We ran rev-vdW-DF2 on cyclo[CH(SiCl$_3$)CHCHCHCH] on the Si termination of PtSi(011) (axis setting b < a < c) and found that its zero-point energy change on adsorption is 0.04 eV, its net Bader charge on the adsorbate is -1.10 e, its work function change on adsorption (one adsorbate per 1.58 nm²) is -0.10 eV and its highest harmonic wavenumber of the adsorbate is 3113 cm-1.

When methoxo(methyl)bis(methylcyclopentadienyl)hafnium adsorbed on a full inhibitor layer of acetylacetone (enol) (bound by Hacac → C5H7O2* + ½ H2; 2.5 per nm²), less one molecule per cell, on bare Ru(0001) (1.57 nm² cell) is calculated with optB88-vdW//r²SCAN+rVV10 (remark: not checked against measurements), the molecular adsorption energy (negative if bound) is -1.26 eV.